Simulation summary

When Ti6CuSe2 (P-62m) is calculated with SevenNet-0 (machine-learned potential), the elastic stiffness constant C44 is 33.00 GPa, the highest phonon frequency at q = 0 for the cell used in the calculation is 223.0 cm^-1, the Poisson's ratio (Voigt–Reuss–Hill average) is 0.391, the polycrystalline longitudinal sound velocity is 4.693 km/s, the v_t (polycrystal) is 1.984 km/s and the elastic-constant Debye temperature T_D is 265.0 K.
When a neutral vacancy on the bismuth sublattice in a sheet of NiBi2F8 (33-site supercell) is calculated with PBEsol, the total magnetic moment per cell is 7 μ_B and the largest atomic spin magnetic moment is 1.832 μ_B.
We ran HSE06 on InAl3As4 (P-4m2) and found that its calculated maximum gap around the Fermi energy is 1.823 eV and its calculated E_gap (HOMO-LUMO) is 1.823 eV.
When BaZn2Bi2 (P-3m1) is calculated with r2SCAN, the a-axis length is 4.709 Å, the length of lattice vector c is 8.115 Å, the calculated density is 7.311 g cm⁻³, the nearest-neighbor distance averaged over all atoms is 2.956 Å and the shortest interatomic distance d_min is 2.809 Å.
When the (010) surface of Na2AgCl3 (Immm) (11.1 Å film) is calculated with HSE06, the calculated smallest direct gap is 4.311 eV.
We ran r2SCAN on a neutral chlorine interstitial in Rb2ScInCl6 (R-3) (30-site supercell) and found that its total magnetic moment per cell is 1 μ_B and its largest atomic spin magnetic moment is 0.293 μ_B.
We ran PBEsol on Sn substituting for Al in Fe7Al4Ge6 (Im-3m) (1 in 8) and found that its electronic density of states near the Fermi level (within about 0.4 eV) is 0.610 states/eV per atom, its spin polarisation in the vicinity of the Fermi level is -64.23 %, its total magnetic moment per cell is 16.68 μ_B and its largest atomic spin magnetic moment is 1.606 μ_B.
We ran r2SCAN on a slab model of the (010) surface of barium magnesium fluoride (thickness ~7 Å, H replacing the outermost F atoms) and found that its ionization energy is 5.7 eV.